Calculated properties

| Compound | Symmetry | Theory | V/N [Å^3/atom] |
|---|---|---|---|
| TiTa4Se6S2 | P63/mmc | r²SCAN+rVV10 | 20 |